α-cristobalite SiO2(101) with 4.9 single silanols per nm², band of the bend of CH bonded to two C and Hf (mixed with the C-C stretch of CH bonded to two C and Hf; the 4th highest in wavenumber of 6 such; 4 modes per cell) at the reacting site before the step O-Hf(C5H5)2Cl* + H2O → O-Hf(C5H5)2(OH)* + HCl (earlier: HfCp2Cl2 binds at O-H and loses Cl as HCl), 1.6 nm² cell
functional: r2SCAN+rVV10
remark: not checked against measurements
out-of-plane IR intensity per cell: 43 km/mol